Computed values

- low-density non-crystalline InGaZnO4 (mass density 5.53 g/cm³), O atom (of a hydroxyl; neighbours Zn at 2.12 Å (which has 4 O), In at 2.17 Å (5 O), In at 2.21 Å (6 O); H at 0.986 Å; 0.99 Å from the defect) at interstitial H (charge +1; as a hydroxyl; nearest metals In at 2.5 Å, Zn at 2.6 Å, In at 2.6 Å, Zn at 2.7 Å and Ga at 2.9 Å), 1 eV broadening, energy scale calibrated to ZnO's measured peak: LAK with a full core hole on r²SCAN geometries (remark: such values missed their lab check; a learned potential made the glass; includes a lasting rearrangement of the glass) O K-edge absorption onset at a cross section of 0.25 Mb 533.43 eV, O K-edge XAS intensity-weighted average energy (IWAE, 528–548 eV) 539.32 eV, energy position E_max of the only O K-edge XAS maximum 538.2 eV
- bare W(110), tetrakis(dimethylamido)hafnium adsorbed on a full inhibitor layer of 1,3-diisopropylimidazol-2-ylidene (bound by IiPr → C9H15N2* + ½ H2; 1.3 per nm²), 1.48 nm² cell, gas at 10 Pa: transition-state theory on optB88-vdW//r²SCAN+rVV10 (remark: not checked against measurements; the reference layer relaxed to a lower form; with estimated vibrations) log10 of the equilibrium fractional coverage by the intact molecule at 250 °C, ignoring reactions -4.1
- cubic palladium (space group Fm-3m), H_{i} migration, no tunneling, under 1 bar of H2, as if the solution stayed dilute and no compound formed: RPBE + harmonic transition-state theory on rescaled r²SCAN geometries and vibrations (remark: the same calculation in r2SCAN missed its lab check on activation energies; run without spin, though r2SCAN would give the crystal moments; beyond the dilute limit, so only a formal value) log10 permeability in atoms/(m·s) at 100 °C 16.9
- monoclinic zirconia (space group P2_1/c), point defect Ag_{Zr}: r²SCAN with HSE06 band edges ZPL (e⁻ capture at q = -1) 2.94 eV, relaxation energy for electron capture in charge state -1 1.03 eV, average phonon energy for electron capture in charge state -1 70 meV, lower bound on the Huang–Rhys factor S for electron capture in charge state -1 14.8, classical barrier height Eb for radiationless electron capture at defect charge -1 0.88 eV, emission FWHM at 300 K for electron capture in charge state -1 0.68 eV
- PSG with a cation fraction P/(P + Si) of 1/9 (model Si32P4O74), one Xe atom, at one cell's bottleneck, in a ring of 9 Si, 1 P and 10 O atoms, centred 2.3 Å from the nearest atom of the undisturbed glass, closest contact Xe to O 2.79 Å: rev-vdW-DF2 on r²SCAN+rVV10 geometries (remark: not checked against measurements; the glass is a bond-switching model) energy barrier for permeation from the gas phase to the highest saddle point on the most favourable path through the glass 2.35 eV, diffusion barrier (highest point on the lowest-barrier path through the glass, relative to the lowest-energy site) 2.60 eV
- gaseous IrCl3Br, name: bromotrichloroiridium: ωB97M-V//ωB97X-D3(BJ) (remark: a ground state's spin is unsure) spin multiplicity of the lowest electronic state 4
- CH3CH2CHC adsorbate on the Al/Ir-terminated IrAl(110) facet: RPBE//rev-vdW-DF2 (remark: the same calculation in rev-vdW-DF2 missed its lab check) formation energy ΔEf with respect to gaseous CH4 and H2 4.38 eV
- gas-phase dissociative ionization e⁻ + Ni(CO)3(py) → Ni(CO)3 + pyridine⁺ + 2 e⁻, py: pyridine: PBE0-D3(BJ)//ωB97X-D3(BJ) (remark: not checked against measurements; the double hybrid and the other functionals disagree) thermodynamic threshold energy at 0 K 9.67 eV
- gas-phase ion-pair formation e⁻ + Rh(Me-amd)(C2H4)2 → Rh(C2H4)2⁺ + Me-amd⁻ + e⁻, Me-amd: N,N'-dimethylacetamidinato: ωB97M-V//ωB97X-D3(BJ) (remark: not checked against measurements; a ground state's spin is unsure) thermodynamic threshold energy at 0 K 8.42 eV
- elementary step SiH2Cl2* → SiH2Cl* + Cl* on NiSi(111) (Ni/Si termination, Si precoverage 2.6 nm⁻²), 1.16 nm² cell: RPBE//rev-vdW-DF2 (remark: the clean surface's value is doubtful) change in apparent activation energy relative to the clean surface, both measured from the gas phase 0.47 eV
- gaseous YS, name: yttrium monosulfide: ωB97M-V without VV10//ωB97X-D3(BJ) molecular dipole moment 6.44 D
- interstitial H in amorphous In-Ga oxide (In:Ga = 1:1), 180-atom sample no. 7: HISS + transition-state theory with r²SCAN prefactors (remark: a learned potential made the glass; the activation energy is too high, to judge by measurements) effective activation energy of defect diffusion, charge state +1, 100 to 400 °C 1.84 eV, lg(D0 / cm² s⁻¹), charge state +1, Arrhenius fit over 100–400 °C -0.8
- gaseous Ir(PF3)⁻, singlet, anion of: (trifluorophosphine)iridium: ωB97M-V//ωB97X-D3(BJ) (remark: a ground state's spin is unsure) ΔE_elec(triplet − singlet) 0.08 eV
- gas-phase ion-pair dissociation e⁻ + SiHFCl → SiHCl⁺ + F⁻ + e⁻: r²SCAN-D4//ωB97X-D3(BJ) (remark: not checked against measurements) thermodynamic threshold energy at 0 K 11.00 eV
- the aqueous equilibrium [Pd(H2O)4]²⁺ + C2H4NO2⁻ ⇌ [Pd(C2H4NO2)(H2O)2]⁺ + 2 H2O, ligand, in any protonation state: glycinate: r²SCAN-D4/SMD//B3LYP-D4 with no outer waters (remark: the same calculation in ωB97M-V/SMD missed its lab check; the method's mean absolute error on like measurements is 8.8 log units; a structure keeps a stray imaginary mode) log₁₀ K_bind (25 °C) 30.4
- the reaction Co(tmeda)Cl2(g) + 3 SiH3N(CH3)2(g) → CoSi2(s) + tmeda(g) + 3 CH3NCH2(g) + SiCl2(g) + 6 H2(g), tmeda: tetramethylethylenediamine: RPBE//rev-vdW-DF2 (remark: this method missed its lab check, putting depositions too far uphill) ΔE_elec of reaction 2.72 eV, Gibbs free energy of reaction at 200 °C and 1 bar partial pressure of each gas -2.29 eV, Gibbs free energy of reaction at 300 °C and 1 bar partial pressure of each gas -3.16 eV, Gibbs free energy of reaction at 400 °C and 1 bar partial pressure of each gas -4.04 eV
- the gas-phase dissociative electron attachment e⁻ + SiH2(OMe2) → SiH(OMe2)⁻ (as loosely held pieces) + H: B2GP-PLYP-D3(BJ)//ωB97X-D3(BJ) (remark: not checked against measurements) thermodynamic threshold energy at 0 K 2.65 eV
- OH-covered wurtzite ZnO(0001) with 5.6 bridging OH groups per nm², reaction O-H* + InEt3 → O-InEt2* + C2H6 (first ligand exchange), 1.08 nm² cell: transition-state theory on ωB97M-V//r²SCAN+rVV10 (remark: r2SCAN+rVV10 missed its lab check on barriers; the polar slab has an unscreened field) log10 of the rate coefficient in s⁻¹ for the barrier crossing out of an intermediate at 100 °C 1.6, log10 of the rate coefficient in s⁻¹ for the barrier crossing out of an intermediate at 200 °C 3.9, log10 of the rate coefficient in s⁻¹ for the barrier crossing out of an intermediate at 300 °C 5.4, log10 of the rate coefficient in s⁻¹ for the barrier crossing out of an intermediate at 400 °C 6.4
- the reaction AlI* → Al* + I* on Al/Co-terminated CoAl(110): RPBE//rev-vdW-DF2 (remark: this method puts whole depositions too far uphill) ΔE_rxn (species adsorbed separately) 0.27 eV
- the reaction NbI2* + H* → NbI* + HI* on Si-terminated NbSi2(10-12): harmonic transition-state theory on rev-vdW-DF2 (remark: this method missed its lab check on barriers; the surface itself rearranges; a lower path, on which other bonds change too, may exist) log10 of the site-normalized forward rate constant in s⁻¹ at unit coverages, 200 °C -12.7, log10 of the site-normalized forward rate constant in s⁻¹ at unit coverages, 300 °C -8.1, log10 of the site-normalized forward rate constant in s⁻¹ at unit coverages, 400 °C -4.8, log10 of the backward rate constant in site⁻¹ s⁻¹ at 300 °C and unit coverages 7.6
- a free-standing (011) film of 8 cation layers cut from polar orthorhombic (Pca21) Hf0.5Zr0.5O2, polar axis c, Hf and Zr in alternate planes, in-plane lattice relaxed, with areas as cut, bare, faces named by its polarization as cut: r²SCAN on r²SCAN+rVV10 geometries (remark: not checked against measurements) parent-crystal ΔE vs. bulk monoclinic (P21/c) 54.6 meV per cation
- YIr3 (space group R-3m), r2SCAN structure: LAK + Boltzmann transport with a constant relaxation time (remark: the same calculation in r2SCAN missed its lab check on Hall coefficients for a constant mean free path) ordinary low-field Hall coefficient RH for B ∥ a at 295 K (negative for electrons) 3.42 ×10⁻¹⁰ m³/C, RH (ordinary, B → 0, B ∥ c, T = 295 K, negative if electron-like) 3.18 ×10⁻¹⁰ m³/C, ordinary Hall coefficient R0 in the weak-field limit at 295 K, averaged over directions (negative for electron-like carriers) 3.34 ×10⁻¹⁰ m³/C
- an adlayer of dmpd on Ru(10-15), 1.69 nm² cell, dmpd: 2,4-dimethylpentadienyl: optB88-vdW//rev-vdW-DF2 (remark: not checked against measurements) average formation energy per adsorbate at a coverage of 0.6 nm⁻², relative to gas-phase CH4 and H2 3.24 eV, average formation energy per adsorbate at a coverage of 1.2 nm⁻², relative to gas-phase CH4 and H2 3.40 eV, average formation energy per adsorbate at a coverage of 1.8 nm⁻², relative to gas-phase CH4 and H2 3.77 eV, average formation energy per adsorbate at a coverage of 2.4 nm⁻², relative to gas-phase CH4 and H2 4.18 eV
- monoclinic (P21/c) phase of HfO2 doped with Zr at 25% of cation sites in a planar arrangement filling adjacent cation layers in sequence, perpendicular to the polar phase's c axis, stress-free, Hf24Zr8O64 cell: r²SCAN+rVV10 (remark: not checked against measurements) average high-frequency dielectric constant ε∞ 4.66
- Si(100)-2×1:H, with a single H on every dimer atom, dimethylbis(methylcyclopentadienyl)hafnium adsorbed, 1.18 nm² cell: r²SCAN+rVV10 (remark: crowded by its periodic images) change in the cell's dipole moment on adsorption (positive if its positive end points outward) 0.29 e Å, shift in the adsorption energy due to zero-point vibrations 0.00 eV, harmonic adsorption entropy at 250 °C and 1 bar -184 J/(mol K)
- dissociation of adsorbed Si2Cl6 into adsorbed SiCl2SiCl3 and an adsorbed Cl atom on Si-terminated IrSi(011) (axes b < a < c): harmonic transition-state theory on rev-vdW-DF2 (remark: this method missed its lab check on barriers) log10 of the forward rate constant in s⁻¹ at 200 °C 5.2, log10 of the forward rate constant in s⁻¹ at 300 °C 6.4, log10 of the forward rate constant in s⁻¹ at 400 °C 7.3, log10 of the backward rate constant in site⁻¹ s⁻¹ at 300 °C and unit coverages -9.6, log₁₀ of the surface reaction probability per collision from the gas phase at 300 °C -6.0
- fluorite-type Sn2Pt (space group Fm-3m), r2SCAN structure: LAK + Boltzmann transport with a constant mean free path (remark: the same calculation in r2SCAN missed its lab check; the mean Hall coefficient's sign depends on the scattering that is assumed) ordinary RH (295 K, B → 0) -1.33 ×10⁻¹⁰ m³/C
- fcc Cu(111) / L12 Al3Sc(111) junction, listed from the bottom up, matched at 16:3 surface cells, strained by up to 0.5%, each crystal's close-packed rows turned from the last one's by 30°: RPBE (remark: the same calculation in r2SCAN missed its lab check; an idealized interface) work of adhesion between bottom Cu and top Al3Sc 1.98 J/m2
- amorphous mixed oxide of indium, gallium and zinc in the atomic proportions 1:3:2, O atom (bonded to 1 In, 1 Ga and 1 Zn at 1.83 to 2.19 Å), defect-free, quenched sample 4: HSE06 on r²SCAN geometries (remark: such values missed their lab check; a learned potential made the glass) ¹⁷O C_Q 4.71 MHz
- a-SiO2 surface at a coverage of 4.1 Si-CH3 nm⁻², etch step (*O)2Si(CH3)2 + HCl(g) → (*O)SiCl(CH3)2 + *OH (HCl breaking the Si-O back bond), at the Si that starts bonded to O at 1.64, O at 1.65, C at 1.84 and C at 1.85 Å, whose 1.65 Å bond breaks, 1.45 nm² cell: transition-state theory on HSE06-D3(BJ)//r²SCAN+rVV10 with a ωB97M-V cluster correction (remark: r2SCAN+rVV10 missed its lab check on barriers; may include the release of crowding strain; one patch of a glass that a learned potential made; one site of one small amorphous model) common logarithm of the rate in s⁻¹ per empty site for crossing the barrier from the gas at 1 Torr and 25 °C -18.4, common logarithm of the rate in s⁻¹ per empty site for crossing the barrier from the gas at 1 Torr and 250 °C -9.5, common logarithm of the rate in s⁻¹ per empty site for crossing the barrier from the gas at 1 Torr and 600 °C -4.6, log base 10 of the per-second reaction rate constant of the adsorbed species at 25 °C -13.7, log base 10 of the per-second reaction rate constant of the adsorbed species at 250 °C -2.9, log base 10 of the per-second reaction rate constant of the adsorbed species at 600 °C 2.8
- one In atom on free-standing monolayer 1H-MoTe2 with one Te vacancy in the upper face: RPBE on r²SCAN+rVV10 geometries (remark: not checked against measurements; assumes that the spin changes freely) crossing barrier from the upper face to the lower face, with the landed adatom as initial state 3.36 eV, ΔE‡ for upward passage through the sheet, relative to the landing site on the lower face 2.75 eV
- the gas-phase abstraction AlH(CH3)2 + CH3 → Al(CH3)2 + CH4: ωB97X-D3(BJ) length of the reacting Al–H bond in the first reactant 1.59 Å, Mayer bond order of the reacting Al-H bond in the first reactant 0.94, Hirshfeld charge of Al in the first reactant 0.55 e